Calculated properties

formula & space group & case & method & result & lab value \\
\hline
BiS$_{3}$Sb & R3m & - & PBE+D3(BJ) & K$_{0}$ 38 GPa & - \\
YCu & Pm-3m & - & LDA & N(E) within ~0.2 eV of E$_{F}$ 0.585 states/eV per atom; Fermi velocity averaged over the Fermi surface 5.827 10⁵ m/s & - \\
argutite (germanium oxide) & - & (001)-plane biaxial strain: +1.6% & PBE & theoretical lowest direct band-gap energy E$_{dir}$ 1.909 eV & unstrained GeO2 (rutile, P42/mnm): optical gap 5.35 eV (direct-allowed transition) \\
CGeSi$_{2}$ & Pmn2$_{1}$ & -2.25% biaxial strain parallel to (001), zero out-of-plane strain & PET-OMAD-S (machine-learned potential) & E(ε) − E(0) 13.86 meV per atom; mean in-plane normal stress in the tension-positive convention -7.057 GPa & - \\
Ca$_{2}$FeO$_{6}$Ta & P4/mmm & - & PBE & theoretical density 5.575 g cm⁻³; average nearest-neighbor distance 2.083 Å; a 3.917 Å; cell parameter along the c axis 8.017 Å; average of the 12 shortest interatomic distances from the Ca site 2.807 Å & - \\
boron nitride (BN) & Fmm2 & ε_[010] = -3%, uniaxial & LDA & CBM effective mass 0.45 m_e & - \\
O$_{8}$Ta$_{3}$W & Cmmm & +3% biaxial strain parallel to (001), zero out-of-plane strain & PBE & theoretical energy gap 0.00 eV & - \\
HfTa$_{3}$ & Cmmm & ε_[001] = -3%, uniaxial & CHGNet 0.3.0 (machine-learned potential) & E(ε) − E(0) 4.214 meV per atom; uniaxial tensile stress (negative in compression) -2.266 GPa & - \\